{"formula": "V2Ti3HfSi4Ge2", "sg": "Pmm2", "xc": "optB86b-vdW", "remark": "doubtful: it includes the strain energy of another functional's geometry", "Ti2VSi2Ge–Hf2VSi2Ge mixing energy (Cmmm endmembers as reference) [meV per atom]": 7.744}